With WC, we obtain for triclinic BeAl2TeSe3 (space group P1) (remark: doubtful: it includes the strain energy of another functional's geometry) an excess enthalpy over a mechanical mixture of I-4 BeAl2Te4 and I-4 BeAl2Se4 of 14.81 meV atom⁻¹.
With r2SCAN+rVV10, we obtain for triclinic BeAl2Te3Se (space group P1) an excess enthalpy over a mechanical mixture of I-4 BeAl2Te4 and I-4 BeAl2Se4 of 15.84 meV atom⁻¹.